Calculated properties

Q: What does DFT-LDA give for a neutral Al vacancy in AlGaAsSb [R3m] (cell size N_atoms = 28)?
A: The calculated HOMO-LUMO energy gap ΔE_HL is 0.000 eV.